Calculated properties

* P2Pd7Sn [Fmmm], (110) facet, 4.0 Å film: HISS (remark: doubtful) electronic density of states near the Fermi level (within about 0.2 eV) 0.370 states/eV per atom
* LaNi9In2 [P4/mbm], (100) surface, 8.2 Å film: DFT-PBEsol electronic density of states near the Fermi level (within about 0.2 eV) 1.237 states/eV per atom, near-EF spin polarization -46.87 %, largest local magnetic moment (spin contribution) 0.369 μB
* CaAuAs [P-6m2], (11-20) surface, 19.5 Å film: DFT-r2SCAN electronic density of states near the Fermi level (within about 0.2 eV) 0.220 states/eV per atom
* Ir3Ru [R-3m], (11-20) facet, 4.0 Å film: DFT-r2SCAN electronic density of states near the Fermi level (within about 0.2 eV) 1.095 states/eV per atom
* PtRu2Sc3 [P4/mmm], (110) facet, 9.1 Å film: DFT-HSE06 electronic density of states near the Fermi level (within about 0.2 eV) 0.565 states/eV per atom
* SnGe3C2 [P3m1]: DFT-PBEsol electronic density of states near the Fermi level (within about 0.2 eV) 0.165 states/eV per atom, Hill shear modulus 56.25 GPa, E_VRH 142.0 GPa, C11 168.7 GPa, C12 58.75 GPa, C13 53.67 GPa
* CrP2Ru [Pmc21], (010) facet, 12.2 Å film: DFT-PBEsol electronic density of states near the Fermi level (within about 0.2 eV) 0.965 states/eV per atom
* ordered Hf0.5Ti0.5Ni, (11-20)-oriented film, about 8 Å thick (on the ordered crystal's own axes), with Pt for the outermost Ni: DFT-PBEsol electronic density of states near the Fermi level (within about 0.2 eV) 0.922 states/eV per atom
* Cu5Ge [C2/m], (100) facet, 3.8 Å film: SG4 electronic density of states near the Fermi level (within about 0.2 eV) 0.370 states/eV per atom
* AuCu2Zn, (110)-oriented film, about 9 Å thick ({101} on the underlying tetragonal axes): DFT-HSE06 (remark: doubtful) electronic density of states near the Fermi level (within about 0.2 eV) 0.251 states/eV per atom
* VMo2 [P21/m], (001) surface, 14.9 Å film: HISS electronic density of states near the Fermi level (within about 0.2 eV) 0.480 states/eV per atom
* B27 titanium monosilicide, (110) facet, 9.5 Å film: DFT-HSE06 electronic density of states near the Fermi level (within about 0.2 eV) 0.286 states/eV per atom